Q: What does DFT-HSE06 give for a Nb–C defect pair (Nb<sub>Hf</sub>–C<sub>O</sub>) in baddeleyite-type HfO<sub>2</sub> (charge 0, spin 1/2, on the O site with 4 Hf at a mean 2.20 Å, about C1 symmetry, nucleus: O with 3 Hf at 2.14 to 2.24 Å and 1 Nb at 2.23 Å, 2.53 Å from the atom with the most spin) (remark: this charge is never the stable one)?
A: The isotropic ¹⁷O hyperfine coupling a is -29.0 MHz, the axial ¹⁷O hyperfine coupling b (A∥ = a + 2b) is -11.0 MHz, the quadrupole coupling eQVzz/h of ¹⁷O is -1.56 MHz, the field-gradient asymmetry η is 0.51, the net spin on the atom (in its Voronoi cell) is 0.068 electrons and the net s spin on the atom (in its PAW sphere) is 0.004 electrons.